First-principles data

At the PET-OMat-S (machine-learned potential) level, CuAl₄ [Ccce] shows a volume of 16.9 Å³ per atom. According to PET-OMAD-S+D3(BJ) (machine-learned potential), CsNaPdI₂Br₄ [I-4m2] (at 6 GPa) has a volume of 25.9 Å³ per atom.